First-principles data

Crystal; Symmetry; Case; Method; Remark; Result
gaseous S(NHMe)(NEtMe); -; name: (ethylmethylamido)(methylamido)sulfur; CCSD(T)//ωB97X-D3(BJ); not checked against measurements; "vertical ionization energy 8.43 eV; AIE 7.30 eV"
4H-SiC; -; nearest-neighbor C_Si–Mg_Si pair, 4H polytype, charge +1, Cs symmetry, local vibrational mode: the highest of 4, mainly a stretch of C-C; r²SCAN; the ground state's spin is unsure; "harmonic vibrational frequency 1221 cm^-1; harmonic frequency with ¹³C substituted for ¹²C at the defect C atom 1196 cm^-1; harmonic LVM frequency ω with ¹³C instead of ¹²C at one neighbour 1.43 Å from the defect C atom 1201 cm^-1"
amorphous Si3N4 with NH2 and NH surface densities of 4.3 and 4.3 nm⁻²; -; etch step (*N)3Si(OH) + H2O(g) → (*N)2Si(OH)2 + *NH (H2O breaking the Si-N back bond, with a neighbouring group of the surface as the proton's relay), at the Si that starts bonded to O at 1.65, N at 1.73, N at 1.78 and N at 1.79 Å, whose 1.73 Å bond breaks, 1.16 nm² cell; r²SCAN+rVV10; "its edge-sharing tetrahedra may be unusually reactive; one patch of a glass that a learned potential made; one site of one small amorphous model; the surface is metastable, as it has a lower form"; μ_⊥(products adsorbed) − μ_⊥(initial surface) per cell, positive toward the vacuum -0.10 e Å
a-InGaZnO4 obtained at a quenching rate of 3 K ps⁻¹; -; "In atom (with a share of the trapped electrons; neighbours O at 2.09, 2.15, 2.29 and 2.33 Å; nearest metal In at 2.67 Å; 3.69 Å from the defect) at interstitial H (charge -1; as a hydroxyl; nearest metals Ga at 2.4 Å, Zn at 2.4 Å, In at 2.5 Å, In at 2.8 Å and Ga at 3.3 Å)"; LAK ΔSCF on r²SCAN geometries; "not checked against measurements; a learned potential made the glass; it may ionize in a larger cell; metals trap two of the electrons, and in HSE06 such forms are almost never as stable as charge +1; includes a lasting rearrangement of the glass; without the cell's charged background, about 0.2 eV higher per unit of positive charge"; In 3d chemical shift in binding energy, referenced to the average of all In sites in the defect-free film -0.60 eV
clean Si(100)-p(2×2) buckled-dimer surface after addition of 6.8 HBr per nm²; -; recoil ejection of Br from the surface, kick along the outward normal to the Br atom, which has 1 Br-Si bond to the surface and is outermost, 1.18 nm² cell at 0 K; r²SCAN; this method missed its lab check on differences between elements' cohesive energies; rigid dissociation energy for loss of neutral Br (no atoms relaxed) 3.85 eV
Ge(001)-(2×1), bare except at the reaction site; -; "reaction SiHCl2* → SiCl2* + H* (decomposition of an adsorbed fragment; the group's H moves to a surface Ge atom that is bonded to its site, and its Si atom bonds to a surface Ge atom that is bonded to its site) at neighbouring atoms of two dimers in one row (Ge-SiHCl2 and Ge-H), 2.56 nm² cell"; rev-vdW-DF2//r²SCAN+rVV10; "not checked against measurements; the reference surface relaxed to a lower form"; "energy of reaction 0.19 eV; ΔE_r to the product at the lowest-energy site found -0.08 eV"
amorphous Ga-Zn oxide (Ga:Zn = 5:1); -; 102 O atoms, defect-free, quenched sample 6; r²SCAN; "such values missed their lab check; a learned potential made the glass"; "all-site mean magnitude of C_Q (e²qQ/h) for ¹⁷O 5.13 MHz; mean abs(C_Q) of ¹⁷O (93 sites, O–metal CN = 3) 5.27 MHz; mean abs(C_Q) of ¹⁷O (8 sites, O–metal CN = 4) 3.31 MHz"
elementary step SiCl3CH3* → CH3* + SiCl3* over (Ni,Si)-terminated NiSi(010) indexed with b < a < c; -; -; optB88-vdW//rev-vdW-DF2; not checked against measurements; reaction energy for separately adsorbed reactants and products -0.84 eV
product complex of the gas-phase protolysis Mo((CH3)3CN)2(N(CH3)2)2 + H2O2 → Mo((CH3)3CN)2(N(CH3)2)(OOH) + HN(CH3)2; -; singlet; ωB97X-D3(BJ); -; "S_rel (298 K, 1 bar, separated reactants as zero) -183.1 J/(mol K); N···H separation in the additional bonding contact between the reactants 1.63 Å; MBO(N–H) for the additional bond between reactants 1 and 2 0.16; Hirshfeld partial charge summed over the first reactant's atoms 0.19 e"
the gas-phase protolysis WOCl3F + HF → WOCl2F2 + HCl; -; -; PW6B95-D3(BJ)//ωB97X-D3(BJ); the same calculation in ωB97M-V missed its lab check on transition metals' reaction enthalpies; 298 K reaction enthalpy -23.0 kJ mol⁻¹
hydroxylated (-111) face of monoclinic-phase HfO2 with singly coordinated OH at 2.3 nm⁻² and bridging OH at 2.3 nm⁻²; -; band of the C-H stretch of CH bonded to two C and Hf (10 modes per cell) at the reacting site after the step O-H* + HfCp2Cl2 → O-Hf(C5H5)2Cl* + HCl, 1.3 nm² cell; r²SCAN+rVV10; "not checked against measurements; the product may have lower forms"; IR intensity per cell with the field normal to the surface 20 km/mol
Sn; I4_1/amd; white-tin-type structure, in shear on (010) along [001], other stresses relaxed; RPBE; "not checked against measurements; so low a stress is rough, and there may be a later peak; the functionals may not fail in the same way; the crystal gives way abruptly"; engineering shear strain γ_m corresponding to the stress maximum 4.4 %
HfZrO4; Pc; Ta on Hf's site next to Y on Zr's site, polar orthorhombic phase, Hf and Zr in alternate (001) planes, charge +1, spin 1/2, about C1 symmetry, nucleus: O with 2 Hf at 2.05 to 2.28 Å and 1 Zr at 2.17 Å, 2.39 Å from the atom with the most spin; HSE; a lower, rearranged state exists; "oxygen-17 hyperfine interaction tensor eigenvalue closest to zero 6.39 MHz; principal component of A(¹⁷O) with the second-largest magnitude 7.16 MHz; ¹⁷O HFC principal value A_ii (greatest in magnitude) -119 MHz; core contribution to the ¹⁷O Fermi contact term 36.1 MHz"
a-GaZnO (Ga:Zn = 1:1); -; "O atom (bonded to 1 Ga and 2 Zn; 2.40 Å from the defect) at an O vacancy holding two H (charge 0; as two H on metals; the missing O was bonded to 2 Ga and 1 Zn; nearest metals Ga at 1.8 Å, Ga at 1.9 Å, Zn at 2.4 Å, Zn at 2.6 Å and Ga at 3.4 Å)"; LAK on r²SCAN geometries; "such values missed their lab check; a learned potential made the glass; includes a lasting rearrangement of the glass"; electric quadrupole coupling constant C_Q of the O-17 nucleus 3.13 MHz
Al(111) (clean); -; "band of the rock of CH3 bonded to Si (the 3rd highest in wavenumber of 3 such; one mode per cell) at the reacting site after the step SiMe3(NMe2) → SiMe3* + NMe2*, 1.1 nm² cell"; GGA-PBEsol; "not checked against measurements; the product may have lower forms"; IR intensity per cell with the field normal to the surface 0.0 km/mol
Zr(NEtMe)4 adsorbed on GaN(0001), with OH on three in four of the top Ga atoms and H2O on the rest; -; coverage 0.95 per nm², reacted: ZrC12H34N4 (with H2 from the surface, on O); r²SCAN+rVV10; "not checked against measurements; the slab has an unscreened polarization field; the surface is metastable, as it has a lower form; other products may be lower"; reactive adsorption energy from the gas (negative if exothermic) -2.42 eV